Computed values

r2SCAN+rVV10 with HSE06 band edges run on BN/PtSeS vdW heterojunction finished: ΔE_c (top layer relative to the bottom layer) = 3.52 eV
r2SCAN+rVV10 with HSE06 band edges run on BiClTe/TeO₂ vdW heterojunction finished: ΔE_c (top layer relative to the bottom layer) = -1.46 eV